Within PBEsol, monoclinic thallium(I) carbonate (#12) (ε_biax = +3% in the (010) plane) (remark: doubtful) is found to have an electron band mass of 0.54 m_e. Within vdW-DF-C09, trigonal sulfur (#154) is found to have an electron band mass of 0.60 m_e. monoclinic nickel tungstate (#13) (uniaxial strain ∥ [001]: +1.5%) was studied in PBEsol+U, where its electron band mass equals 1.13 m_e. tetragonal PZT 50/50 (#123) was studied in rSCAN (remark: doubtful), where its electron band mass equals 0.81 m_e. Within PBE, rhombohedral Mg2SnGeO6 (#146) (uniaxial strain ∥ [11-20]: +1%) is found to have an electron band mass of 0.30 m_e. Within PBE, tetragonal Pb3Hf2SnO9 (#99) is found to have an electron band mass of 0.33 m_e. trigonal MgZn2O3 (#156) was studied in PBEsol+D3, where its electron band mass equals 0.20 m_e. Within PBEsol, orthorhombic Sn2SiGeO8 (#71) ((001) biaxial strain, ε_∥ = -2.25%, ε_⊥ = 0) is found to have an electron band mass of 0.26 m_e. Cd4HfSnO8 (P2/m) was studied in TPSS, where its electron band mass equals 0.19 m_e. Within vdW-DF-C09, Zn2Sc2S5 (P-3m1) is found to have an electron band mass of 0.39 m_e. monoclinic SnWS5 (#5) (applied [010]–[100] shear of +1.5%) was studied in PBEsol (remark: doubtful: the cells may differ in a second way, such as a distortion that only some of them made, so their differences needn't come from the stated change), where its electron band mass equals 0.60 m_e. Within PBE, monoclinic KFeCr2O8 (#12) (ε_biax = +2% in the (001) plane) (remark: doubtful: the differences between the cells may be largely numerical noise or rounding) is found to have an electron band mass of 1.18 m_e. hexagonal tungsten disulfide (#194) (uniaxial strain ∥ [1-100]: +1.5%) was studied in PBE (remark: doubtful), where its electron band mass equals 0.54 m_e. Within PBEsol, HgZn3S3Se (P3m1) (+3% uniaxial strain along [1-100]) is found to have an electron band mass of 0.11 m_e. Within r²SCAN, rhombohedral Li2VNbO6 (#148) is found to have an electron band mass of 0.60 m_e. rhombohedral TiZrO4 (#166) (P = 5 GPa) was studied in LAK (remark: doubtful), where its electron band mass equals 2.23 m_e.